First-principles data

Compound  System  Method  ECN(Al)  Mean bond length around Al [angstrom]  ECN(Ca)  Mean bond length around Ca [angstrom]  ECN(Si)  Mean bond length around Si [angstrom]
AlN:Ca,Si (16.7 and 16.7 cat%, respectively), layered hexagonal structure with the layers fixed flat  epitaxially strained to the (0001) plane of the wurtzite phase at +1% biaxial strain, single Al32Ca8Si8N48 SQS  r²SCAN+rVV10  3.6  1.858  4.5  2.194  3.5  1.735